Relaxed structures from a DFT study of an O vacancy holding one H in amorphous In-Sn oxide (In:Sn = 5:1)

They can include metastable forms and reference structures, such as a clean host or a free molecule. Learned potentials proposed many of the starting structures, and made any amorphous part.

A periodic cell (HIn50O94Sn10, charge +1), relaxed in r2SCAN:
155
Lattice="12.6684 0 0 0 12.6684 0 0 0 12.6684" pbc="T T T"
O 3.545 6.785 0.126
Sn 10.134 11.122 0.096
In 7.912 3.899 0.177
O 6.676 5.625 0.229
In 7.558 7.521 0.421
In 3.141 11.763 0.588
O 6.458 12.559 0.584
O 3.624 9.645 0.673
In 1.651 5.779 0.765
O 9.088 9.417 0.773
O 12.264 4.881 0.932
In 4.753 5.007 1.078
O 6.113 8.844 1.237
In 7.204 10.672 1.234
O 11.662 8.195 1.334
O 1.145 1.79 1.391
O 9.284 6.673 1.393
O 10.691 1.322 1.529
In 5.385 1.412 1.451
In 12.483 0.154 1.603
O 6.066 3.392 1.604
In 0.625 9.643 1.637
O 11.48 10.828 1.649
O 8.948 11.775 1.626
O 2.818 4.376 1.728
O 1.678 7.714 1.72
In 10.715 3.409 1.898
In 4.056 8.044 1.981
O 1.578 11.568 1.982
O 8.606 2.976 2.156
In 11.423 6.368 2.216
O 4.088 0.03 2.341
In 8.87 0.834 2.634
In 1.327 3.378 2.728
O 4.821 6.301 2.721
In 10.299 9.361 2.789
O 6.819 1.293 3.258
O 10.348 4.968 3.342
O 0.619 5.55 3.302
O 6.694 11.053 3.265
O 8.338 8.687 3.367
Sn 7.074 3.377 3.479
In 2.392 0.199 3.631
In 8.81 6.618 3.635
O 12.05 2.961 3.652
O 0.257 9.231 3.663
O 0.135 0.174 3.755
O 7.246 5.352 3.8
In 1.289 7.47 3.958
O 10.728 7.543 4.022
O 3.215 8.244 3.971
O 2.168 2.24 4.186
O 5.282 3.606 4.321
O 10.642 10.763 4.282
In 5.737 12.518 4.393
Sn 7.05 9.589 4.534
O 9.544 0.632 4.658
In 5.269 5.754 4.669
In 0.111 10.947 4.747
In 11.997 4.768 4.813
In 11.604 1.336 4.971
O 2.175 11.189 4.984
O 6.021 7.968 5.083
O 4.015 0.586 5.195
O 8.191 3.178 5.214
In 3.735 2.762 5.347
In 4.042 9 5.645
O 5.441 10.606 5.589
O 0.334 6.795 5.756
O 3.492 4.975 5.87
O 8.64 6.922 6.017
O 8.113 10.319 6.071
Sn 9.988 11.116 6.078
O 6.818 0.375 6.227
In 10.799 7.42 6.223
Sn 8.627 1.509 6.292
O 11.874 12.175 6.291
O 10.686 5.198 6.36
O 10.582 2.363 6.524
O 0.471 3.978 6.513
In 8.48 4.828 6.524
O 6.341 5.377 6.633
In 3.114 11.872 6.684
O 10.942 9.493 6.799
In 1.739 5.647 6.893
O 4.37 7.37 6.996
In 6.717 7.457 7.118
O 1.844 0.768 7.252
O 3.068 9.752 7.346
O 9.354 12.541 7.34
O 4.219 2.636 7.376
In 6.57 11.104 7.481
O 7.592 2.425 7.784
Sn 11.475 3.765 7.792
In 4.687 4.755 7.818
In 5.776 1.337 7.933
O 4.612 12.147 8.085
In 0.027 0.179 8.172
In 2.003 2.562 8.323
O 6.228 9.216 8.293
O 1.733 7.119 8.419
O 9.535 4.342 8.48
O 10.852 7.319 8.501
O 12.568 2.235 8.583
O 2.623 4.518 8.571
Sn 3.51 8.189 8.597
O 7.557 6.851 8.948
In 10.863 9.482 8.924
O 8.96 10.227 9.085
O 7.286 12.358 9.124
O 12.385 4.967 9.238
O 11.291 11.694 9.254
O 5.843 3.87 9.423
O 4.393 6.395 9.425
Sn 9.3 12.28 9.408
Sn 12.662 7.013 9.575
O 0.077 9.027 9.644
O 1.412 11.972 9.593
In 8.12 3.064 9.694
In 9.429 6.147 9.746
O 9.67 1.607 9.828
In 3.4 12.537 9.923
O 5.3 1.049 10.002
In 7.547 8.914 9.989
O 2.882 2.026 10.185
O 3.52 9.071 10.357
In 2.847 5.407 10.511
In 6.197 5.841 10.601
O 8.143 4.827 10.822
In 0.089 10.938 10.841
Sn 4.964 2.736 10.977
O 11.242 6.391 11.088
O 1.313 6.805 11.149
O 8.816 7.669 11.185
In 6.636 12.508 11.205
O 6.183 7.834 11.282
O 10.903 9.85 11.375
O 12.424 2.389 11.476
In 12.062 4.408 11.474
O 6.981 10.418 11.512
O 4.38 11.594 11.498
O 9.074 12.349 11.484
O 6.986 2.399 11.552
O 4.528 4.59 11.598
In 10.588 1.494 11.78
O 1.603 4.308 11.781
In 5.097 9.543 11.795
In 2.346 8.415 11.971
H 2.034 0.151 12.123
In 1.816 2.184 12.105
O 11.747 12.374 12.207
In 10.476 7.992 12.335
O 1.172 10.038 12.329
O 10.02 3.486 12.472
O 4.044 1.952 12.595

A periodic cell (HIn50O94Sn10, charge +1), relaxed in HSE06:
155
Lattice="12.6684 0 0 0 12.6684 0 0 0 12.6684" pbc="T T T"
Sn 10.123 11.146 0.112
In 7.913 3.891 0.173
O 6.684 5.602 0.235
O 3.527 6.773 0.165
In 7.543 7.507 0.403
In 3.135 11.738 0.579
O 6.409 12.522 0.551
O 3.628 9.621 0.66
In 1.655 5.767 0.806
O 9.082 9.454 0.782
O 12.253 4.915 0.912
In 4.757 4.993 1.088
O 6.122 8.836 1.221
In 7.195 10.669 1.241
O 11.628 8.214 1.34
In 5.387 1.395 1.436
O 1.12 1.817 1.375
O 9.26 6.707 1.402
In 12.485 0.169 1.607
O 10.705 1.339 1.565
O 6.057 3.373 1.625
In 0.597 9.654 1.628
O 8.912 11.821 1.606
O 1.651 7.724 1.705
O 11.462 10.85 1.66
O 2.82 4.376 1.761
In 10.719 3.419 1.897
In 4.057 8.033 1.982
O 1.563 11.57 1.971
O 8.606 2.978 2.174
In 11.422 6.385 2.202
O 4.056 0.041 2.294
In 8.89 0.85 2.65
In 1.342 3.355 2.746
O 4.834 6.297 2.729
In 10.29 9.369 2.795
O 6.824 1.281 3.255
O 10.362 4.98 3.312
O 0.614 5.581 3.275
O 6.661 11.025 3.27
O 8.345 8.696 3.391
Sn 7.078 3.364 3.486
In 2.411 0.189 3.621
In 8.807 6.625 3.603
O 12.068 2.987 3.665
O 0.268 9.255 3.657
O 0.137 0.203 3.754
O 7.275 5.334 3.824
In 1.285 7.495 3.949
O 10.716 7.542 4.021
O 3.216 8.256 3.97
O 2.211 2.226 4.18
O 5.302 3.606 4.338
O 10.645 10.765 4.29
In 5.783 12.514 4.423
Sn 7.058 9.588 4.55
O 9.546 0.653 4.668
In 5.294 5.74 4.671
In 0.11 10.979 4.72
In 12.003 4.805 4.793
In 11.595 1.352 4.966
O 2.158 11.229 4.991
O 6.034 7.972 5.093
O 4.045 0.571 5.177
O 8.168 3.165 5.244
In 3.765 2.746 5.346
In 4.066 8.982 5.65
O 5.452 10.598 5.606
O 0.346 6.788 5.728
O 3.505 4.971 5.883
O 8.636 6.923 6.028
O 8.123 10.361 6.05
Sn 10.002 11.124 6.082
O 6.83 0.377 6.245
In 10.779 7.419 6.215
Sn 8.636 1.509 6.317
O 10.683 5.203 6.334
O 11.881 12.181 6.287
O 10.58 2.367 6.522
O 0.448 4.001 6.493
In 8.485 4.841 6.5
O 6.338 5.381 6.641
In 3.135 11.869 6.675
O 10.916 9.487 6.795
In 1.736 5.631 6.874
O 4.388 7.39 7.016
In 6.72 7.449 7.131
O 1.878 0.743 7.307
O 3.079 9.743 7.335
O 9.365 12.536 7.349
O 4.236 2.629 7.367
In 6.582 11.105 7.481
O 7.597 2.382 7.821
Sn 11.474 3.775 7.771
In 4.68 4.744 7.817
In 5.776 1.33 7.95
O 4.612 12.153 8.089
In 0.035 0.173 8.177
In 2.005 2.549 8.344
O 6.3 9.221 8.273
O 1.699 7.12 8.371
O 12.573 2.236 8.536
O 9.537 4.347 8.455
O 10.852 7.318 8.494
O 2.607 4.504 8.566
Sn 3.461 8.165 8.587
In 10.872 9.483 8.904
O 7.559 6.846 8.957
O 8.987 10.218 9.12
O 7.295 12.332 9.129
O 12.357 4.971 9.235
O 11.294 11.696 9.251
O 5.827 3.871 9.426
O 4.37 6.372 9.41
Sn 9.304 12.267 9.422
Sn 12.653 7.01 9.564
O 1.394 11.977 9.625
In 8.141 3.064 9.697
In 9.429 6.149 9.741
O 0.052 9.017 9.654
O 9.665 1.593 9.85
In 3.385 12.544 9.921
O 5.305 1.048 10.016
In 7.553 8.904 9.989
O 2.882 2.019 10.193
O 3.51 9.008 10.356
In 2.851 5.384 10.512
In 6.195 5.828 10.583
O 8.15 4.825 10.806
In 0.077 10.937 10.856
Sn 4.987 2.74 10.986
O 11.243 6.411 11.083
O 1.334 6.797 11.097
O 8.815 7.669 11.194
In 6.608 12.455 11.184
O 6.18 7.809 11.273
O 10.912 9.875 11.411
O 12.428 2.424 11.463
In 12.087 4.437 11.473
O 6.948 10.387 11.487
O 4.343 11.56 11.471
O 9.068 12.332 11.479
O 6.988 2.43 11.552
O 4.535 4.592 11.601
In 10.609 1.511 11.771
O 1.615 4.319 11.804
In 5.082 9.512 11.778
In 2.333 8.389 11.984
H 2.039 0.159 12.136
In 1.822 2.194 12.108
O 11.733 12.397 12.221
In 10.466 8.023 12.329
O 1.161 10.012 12.326
O 10.006 3.47 12.492
O 4.056 1.979 12.591

A periodic cell (In50O95Sn10), relaxed in r2SCAN:
155
Lattice="12.6684 0 0 0 12.6684 0 0 0 12.6684" pbc="T T T"
O 3.51 6.801 0.118
Sn 10.127 11.13 0.068
In 7.859 3.919 0.176
O 6.633 5.647 0.214
In 7.564 7.534 0.402
O 3.547 9.639 0.647
In 3.143 11.781 0.583
O 6.519 12.614 0.599
In 1.608 5.783 0.734
O 9.096 9.4 0.747
O 12.221 4.88 0.919
In 4.715 5.033 1.073
O 6.08 8.861 1.197
In 7.193 10.678 1.22
O 1.087 1.8 1.336
O 11.619 8.178 1.321
In 5.349 1.418 1.438
O 9.208 6.637 1.435
O 10.639 1.314 1.543
In 12.462 0.155 1.582
O 6.01 3.406 1.605
In 0.604 9.636 1.617
O 11.465 10.825 1.631
O 8.951 11.734 1.643
O 2.785 4.424 1.744
O 1.641 7.694 1.735
In 10.658 3.397 1.902
In 3.978 8.045 1.967
O 1.567 11.56 1.97
O 8.546 2.968 2.159
In 11.344 6.355 2.19
O 4.072 0.024 2.356
In 8.795 0.817 2.61
In 1.285 3.375 2.677
O 4.812 6.333 2.711
In 10.264 9.363 2.762
O 6.76 1.297 3.267
O 10.298 4.953 3.346
O 0.558 5.544 3.295
O 8.291 8.701 3.34
O 6.662 11.068 3.251
Sn 7.025 3.376 3.486
O 12.018 2.956 3.636
In 8.757 6.63 3.635
O 0.209 9.232 3.639
O 0.098 0.164 3.736
In 2.359 0.164 3.662
O 7.208 5.347 3.826
In 1.23 7.465 3.939
O 10.68 7.545 4.017
O 3.162 8.245 3.971
O 2.17 2.234 4.1
O 5.238 3.61 4.33
O 10.579 10.744 4.282
In 5.664 12.512 4.389
Sn 7.01 9.597 4.52
O 9.48 0.641 4.64
In 5.223 5.764 4.664
In 0.047 10.938 4.731
In 11.948 4.768 4.797
In 11.54 1.33 4.93
O 2.101 11.178 5.044
O 5.986 7.969 5.068
O 3.947 0.558 5.221
O 8.145 3.179 5.222
In 3.684 2.737 5.329
In 3.994 9.017 5.636
O 5.412 10.594 5.564
O 0.287 6.816 5.748
O 3.451 4.985 5.846
O 8.605 6.942 6.009
O 8.063 10.306 6.076
Sn 9.931 11.099 6.086
O 6.765 0.367 6.221
In 10.763 7.446 6.233
O 11.794 12.184 6.248
Sn 8.573 1.505 6.291
O 10.644 5.211 6.35
O 10.545 2.359 6.514
O 0.427 3.992 6.493
In 8.44 4.845 6.507
O 6.308 5.389 6.631
O 10.935 9.519 6.821
In 2.935 11.88 6.814
In 1.699 5.662 6.86
O 1.71 0.912 7.038
O 4.357 7.38 6.992
In 6.684 7.476 7.109
O 3.043 9.74 7.343
O 9.313 12.545 7.338
O 4.185 2.652 7.353
In 6.482 11.116 7.47
O 7.525 2.405 7.786
Sn 11.429 3.779 7.776
In 4.65 4.762 7.799
In 5.702 1.32 7.936
In 12.621 0.238 8.075
O 4.54 12.155 8.091
In 1.962 2.581 8.264
O 6.211 9.229 8.296
O 1.711 7.127 8.385
O 9.484 4.351 8.46
O 2.58 4.537 8.527
O 10.822 7.358 8.502
O 12.523 2.267 8.591
Sn 3.481 8.185 8.593
O 7.538 6.87 8.933
In 10.929 9.566 8.977
O 8.984 10.242 9.079
O 7.241 12.332 9.13
O 12.345 4.989 9.21
O 1.468 11.855 9.19
O 11.295 11.786 9.283
O 5.794 3.887 9.42
O 4.348 6.39 9.428
Sn 9.262 12.294 9.409
Sn 12.643 7.033 9.545
O 0.118 9.03 9.649
In 8.049 3.083 9.684
In 9.406 6.165 9.728
O 9.594 1.628 9.821
O 5.247 1.043 10.01
In 7.555 8.933 9.974
O 2.867 2.12 10.125
In 3.301 12.556 10.06
O 3.518 9.088 10.343
In 2.799 5.354 10.485
In 6.158 5.846 10.591
O 8.113 4.849 10.808
In 0.265 11.188 10.859
Sn 4.9 2.734 10.973
O 11.227 6.403 11.074
O 1.297 6.769 11.118
O 8.82 7.683 11.181
In 6.573 12.479 11.204
O 6.184 7.837 11.255
O 10.914 9.915 11.32
O 12.326 2.406 11.426
O 6.926 2.441 11.55
In 12.031 4.423 11.458
O 7.003 10.403 11.533
O 4.472 11.571 11.531
O 9.041 12.37 11.488
O 4.478 4.584 11.604
In 10.503 1.514 11.779
O 1.557 4.278 11.777
In 5.095 9.519 11.818
O 1.888 12.619 11.765
In 2.312 8.409 11.909
In 1.714 2.104 12.02
O 11.692 12.417 12.21
In 10.525 8.067 12.255
O 0.998 9.89 12.279
O 9.954 3.497 12.49
O 3.988 1.886 12.575

A periodic cell (HIn50O94Sn10, charge +1), relaxed in r2SCAN:
155
Lattice="12.6684 0 0 0 12.6684 0 0 0 12.6684" pbc="T T T"
O 3.466 6.633 0.082
Sn 10.122 11.084 0.081
In 7.909 3.934 0.152
O 6.621 5.652 0.188
In 7.535 7.539 0.479
O 3.652 9.404 0.597
O 6.886 0.248 0.675
O 9.02 9.372 0.71
In 1.601 5.728 0.823
O 12.211 4.869 0.919
In 3.463 11.533 0.938
In 4.692 4.949 1.04
H 5.283 11.069 1.069
In 7.11 10.698 1.243
O 11.613 8.196 1.336
O 1.241 1.653 1.4
O 9.267 6.624 1.385
O 10.659 1.292 1.474
In 5.411 1.443 1.472
O 2.732 4.105 1.489
In 12.478 0.112 1.567
O 6.06 3.425 1.584
O 6.206 8.695 1.606
In 0.632 9.607 1.63
O 11.509 10.805 1.621
O 1.635 7.655 1.711
O 8.996 11.623 1.686
In 10.684 3.389 1.875
O 1.677 11.545 1.945
In 4.187 7.962 1.993
O 8.581 2.994 2.103
In 11.391 6.359 2.203
In 8.735 0.792 2.478
O 4.168 0.151 2.563
In 1.313 3.305 2.748
O 4.535 6.109 2.771
In 10.286 9.389 2.77
O 6.809 1.352 3.305
O 10.347 4.948 3.345
O 0.683 5.474 3.26
O 6.822 11.166 3.323
O 8.412 8.697 3.444
Sn 7.075 3.41 3.465
O 12.032 2.924 3.608
O 0.133 0.141 3.709
In 2.355 0.244 3.681
O 7.189 5.402 3.71
In 8.807 6.619 3.654
O 0.301 9.221 3.66
In 1.327 7.437 3.914
O 3.23 8.296 3.912
O 10.752 7.524 4.008
O 2.139 2.264 4.27
O 5.29 3.592 4.347
O 10.678 10.774 4.267
In 5.704 12.559 4.402
Sn 7.041 9.609 4.498
O 9.492 0.651 4.573
In 5.256 5.734 4.686
In 12.007 4.749 4.784
In 0.122 10.924 4.761
In 11.539 1.293 4.904
O 2.171 11.228 4.997
O 6.023 7.976 5.058
O 8.2 3.228 5.186
O 4.003 0.613 5.286
In 3.751 2.761 5.403
In 4.043 9.013 5.61
O 5.428 10.619 5.567
O 0.347 6.749 5.69
O 3.502 4.958 5.903
O 8.634 6.91 6.016
Sn 9.972 11.112 6.042
O 8.103 10.305 6.072
O 6.806 0.383 6.237
Sn 8.608 1.522 6.228
In 10.802 7.411 6.191
O 10.693 5.192 6.335
O 11.883 12.191 6.274
O 10.573 2.358 6.485
O 0.468 3.954 6.494
In 8.474 4.829 6.539
O 6.335 5.393 6.636
In 3.14 11.874 6.702
O 10.931 9.494 6.766
In 1.729 5.618 6.877
O 4.375 7.391 6.974
In 6.703 7.484 7.114
O 3.043 9.758 7.305
O 9.356 12.553 7.288
O 1.898 0.751 7.387
O 4.222 2.631 7.442
In 6.592 11.123 7.477
O 7.605 2.453 7.744
Sn 11.463 3.76 7.756
In 4.694 4.752 7.845
In 5.8 1.332 7.97
O 4.631 12.131 8.118
In 0.026 0.185 8.181
O 1.698 7.139 8.335
O 6.226 9.25 8.309
In 1.982 2.589 8.398
O 9.526 4.366 8.463
O 10.819 7.325 8.462
Sn 3.463 8.192 8.549
O 12.545 2.242 8.595
O 2.62 4.543 8.599
In 10.819 9.486 8.887
O 7.502 6.878 8.966
O 8.927 10.257 9.084
O 7.323 12.445 9.116
O 12.354 4.973 9.199
O 11.282 11.684 9.221
O 5.854 3.858 9.42
O 4.406 6.427 9.428
Sn 9.329 12.315 9.354
Sn 12.637 7.022 9.52
O 0.043 9.042 9.568
In 8.134 3.098 9.659
In 9.399 6.176 9.723
O 1.359 12.048 9.704
O 9.693 1.631 9.826
In 3.365 12.58 9.907
In 7.522 8.967 10.028
O 5.296 0.988 10.059
O 2.866 2.061 10.271
O 3.437 9.077 10.3
In 2.861 5.471 10.539
In 6.194 5.912 10.625
O 8.129 4.852 10.811
In 0.079 10.871 10.835
Sn 4.955 2.714 10.951
O 1.284 6.846 11.05
O 11.213 6.4 11.05
O 8.771 7.671 11.167
In 6.872 0.054 11.273
In 12.011 4.413 11.444
O 6.139 7.956 11.362
O 10.874 9.82 11.351
O 7.011 2.412 11.487
O 6.875 10.578 11.512
O 9.118 12.352 11.454
O 12.49 2.403 11.572
O 4.509 4.539 11.575
In 4.988 9.71 11.617
O 4.025 11.637 11.602
O 1.527 4.413 11.724
In 10.644 1.489 11.77
In 2.329 8.35 11.974
In 1.91 2.419 12.245
O 11.755 12.338 12.185
In 10.439 7.964 12.325
O 1.126 9.951 12.326
O 10.018 3.486 12.424
O 4.053 1.891 12.604

A periodic cell (HIn50O94Sn10, charge +1), relaxed in HSE06:
155
Lattice="12.6684 0 0 0 12.6684 0 0 0 12.6684" pbc="T T T"
In 7.907 3.913 0.139
Sn 10.108 11.125 0.094
O 6.636 5.621 0.171
O 3.463 6.633 0.17
In 7.529 7.52 0.439
O 6.726 0.166 0.587
O 3.626 9.371 0.59
O 9.02 9.432 0.726
O 12.192 4.899 0.91
In 1.617 5.708 0.89
In 3.477 11.509 0.944
In 4.703 4.943 1.049
In 7.095 10.712 1.237
H 5.229 10.971 1.171
O 11.56 8.235 1.348
O 1.206 1.698 1.367
O 9.245 6.665 1.399
O 10.691 1.327 1.516
In 5.401 1.445 1.452
O 6.219 8.689 1.537
In 12.483 0.135 1.573
O 6.066 3.413 1.6
O 2.76 4.131 1.58
In 0.597 9.629 1.618
O 11.485 10.846 1.635
O 8.942 11.721 1.639
O 1.546 7.654 1.692
In 10.697 3.416 1.874
O 1.673 11.565 1.916
In 4.23 7.956 1.985
O 8.595 2.994 2.125
In 11.403 6.391 2.189
O 4.157 0.174 2.549
In 8.818 0.824 2.561
In 1.325 3.283 2.77
O 4.644 6.125 2.773
In 10.265 9.398 2.769
O 0.686 5.492 3.236
O 6.838 1.33 3.283
O 10.371 4.973 3.315
O 6.8 11.131 3.326
Sn 7.09 3.386 3.471
O 8.408 8.704 3.461
O 12.049 2.95 3.633
In 8.811 6.63 3.611
O 0.326 9.256 3.649
O 0.142 0.173 3.712
In 2.376 0.234 3.684
O 7.247 5.363 3.78
In 1.328 7.466 3.892
O 3.247 8.285 3.9
O 10.744 7.532 4.008
O 2.172 2.245 4.274
O 10.676 10.771 4.271
O 5.314 3.577 4.353
In 5.731 12.555 4.396
Sn 7.057 9.613 4.528
O 9.522 0.658 4.615
In 5.292 5.708 4.693
In 0.119 10.955 4.736
In 12.018 4.793 4.765
In 11.561 1.321 4.926
O 2.155 11.26 5.004
O 6.042 7.984 5.075
O 8.185 3.198 5.219
O 4.036 0.598 5.285
In 3.782 2.745 5.396
In 4.07 8.983 5.61
O 5.434 10.609 5.577
O 0.37 6.748 5.652
O 3.521 4.949 5.908
O 8.631 6.918 6.029
Sn 9.991 11.129 6.045
O 8.121 10.348 6.061
O 6.818 0.381 6.239
In 10.775 7.418 6.181
Sn 8.617 1.517 6.269
O 10.695 5.205 6.311
O 11.893 12.197 6.273
O 10.571 2.364 6.496
O 0.447 3.983 6.475
In 8.486 4.845 6.499
O 6.336 5.391 6.645
In 3.159 11.858 6.697
In 1.734 5.608 6.845
O 10.911 9.494 6.763
O 4.389 7.4 6.995
In 6.708 7.472 7.128
O 3.056 9.739 7.289
O 9.371 12.549 7.304
O 1.925 0.713 7.433
O 4.235 2.626 7.43
In 6.596 11.122 7.469
Sn 11.464 3.775 7.739
O 7.596 2.402 7.787
In 4.688 4.744 7.843
In 5.789 1.314 7.967
O 4.628 12.124 8.127
In 0.036 0.179 8.194
O 1.664 7.136 8.283
O 6.292 9.251 8.284
In 1.99 2.567 8.398
O 9.522 4.37 8.43
O 12.56 2.244 8.539
O 10.818 7.325 8.457
Sn 3.418 8.165 8.543
O 2.599 4.521 8.582
In 10.826 9.488 8.868
O 7.505 6.872 8.977
O 8.953 10.247 9.122
O 7.326 12.414 9.112
O 12.319 4.976 9.207
O 11.285 11.687 9.217
O 5.834 3.875 9.431
O 4.374 6.397 9.414
Sn 9.331 12.3 9.37
Sn 12.629 7.019 9.504
O 0.016 9.031 9.582
In 8.15 3.097 9.657
In 9.399 6.179 9.717
O 1.346 12.052 9.742
O 9.686 1.617 9.841
In 3.357 12.575 9.919
In 7.518 8.961 10.027
O 5.286 1 10.054
O 2.857 2.052 10.269
O 3.424 9.018 10.302
In 2.851 5.426 10.522
In 6.189 5.892 10.602
O 8.146 4.845 10.791
In 0.065 10.871 10.849
Sn 4.97 2.721 10.961
O 1.321 6.829 10.983
O 11.218 6.433 11.051
In 6.834 -0.001 11.228
O 8.77 7.678 11.18
O 6.13 7.919 11.333
O 10.874 9.862 11.382
O 9.095 12.342 11.446
O 7.002 2.43 11.485
O 12.478 2.448 11.53
In 12.027 4.454 11.454
O 6.832 10.533 11.483
O 4.496 4.543 11.58
In 4.963 9.662 11.619
O 4.002 11.604 11.599
In 10.654 1.515 11.76
O 1.541 4.425 11.778
In 2.306 8.309 11.992
In 1.891 2.414 12.214
O 11.736 12.372 12.197
In 10.432 8.015 12.314
O 1.089 9.902 12.317
O 10.005 3.476 12.442
O 4.04 1.931 12.596
